Formula & System & Theory & Remark & Result \\
\hline
missing oxygen atom with 2 added hydrogen atoms near the interface of o-Hf0.5Zr0.5O2(100) on a-SiO2 & 5.7 Å deep in a-SiO2, measured from interface 1 & HSE06 hybrid DFT & one site in one model; not checked against measurements & Eb relative to 2 free H atoms (positive if bound), at fixed charge q = 0 6.02 eV; binding energy (positive if bound) relative to 2 free H atoms (Fermi level at the CBM of orthorhombic Hf0.5Zr0.5O2) 6.02 eV \\
O vacancy with 2 H atoms added near the interface between Al2O3 and GaN(0001) & 0.8 Å into amorphous Al2O3 from interface 1 (Ga face, (0001), of GaN) & HSE06 hybrid DFT & one site in one model; a lower structure may be missing; not checked against measurements & Eb relative to 2 free H atoms (positive if bound), at fixed charge q = +2 5.09 eV; energy released on binding 2 free H atoms, EF at mid-gap of GaN 5.09 eV \\
V_O with 2 added H near the m-HfO2(001)/a-SiO2 interface & 2.0 Å deep in a-SiO2, measured from interface 1 & HSE06 hybrid DFT & one site in one model; the passivant doesn't stay bonded at the defect; not checked against measurements & binding energy (positive if bound) relative to 2 free H atoms (Fermi level at the VBM of monoclinic HfO2) 9.65 eV \\
Zn vacancy with added 2 H near the interface of amorphous Al2O3 on ZnO(11-20) & within ZnO, 2.3 Å from interface no. 1 & r2SCAN meta-GGA & one site in one model; the defect moves or rebonds away from this site; not checked against measurements & Eb relative to 2 free H atoms (positive if bound), at fixed charge q = +2 10.01 eV \\
an O vacancy with added 2 H near the interface of SiO2 on the polar faces of 4H-SiC (model 3) & 0.8 Å into the amorphous SiO2 from interface 1, the Si face, (0001), of 4H-SiC against SiO2 & HSE06 hybrid DFT & one site in one model; not checked against measurements & Eb relative to 2 free H atoms (positive if bound), at fixed charge q = +2 7.10 eV; Eb relative to 2 free H atoms (positive if bound), at fixed charge q = +1 6.36 eV; Eb relative to 2 free H atoms (positive if bound), at fixed charge q = 0 4.91 eV; binding energy (positive if bound) relative to 2 free H atoms (Fermi level at the VBM of 4H-SiC) 6.65 eV; binding energy (positive if bound) relative to 2 free H atoms (Fermi level at mid-gap of 4H-SiC) 4.91 eV; binding energy (positive if bound) relative to 2 free H atoms (Fermi level at the CBM of 4H-SiC) 4.91 eV \\
a Si vacancy with added 2 H near the interface of HfO2/SiO2 on Si0.75Ge0.25(001) strained to Si & 3.1 Å into the Si0.75Ge0.25 from interface 1, the upper (001) face of Si0.75Ge0.25 against SiO2 & r2SCAN meta-GGA & one site in one model; not checked against measurements & Eb relative to 2 free H atoms (positive if bound), at fixed charge q = 0 6.48 eV; energy released on binding 2 free H atoms, EF = E_VBM of Si0.75Ge0.25 6.48 eV \\
O vacancy with 2 added H atoms near the amorphous HfO2/amorphous InGa3Zn2O8 interface & 0.7 Å deep in a-InGa3Zn2O8, measured from interface 1 & r2SCAN meta-GGA & one site in one model; not checked against measurements & Eb relative to 2 free H atoms (positive if bound), at fixed charge q = 0 4.04 eV \\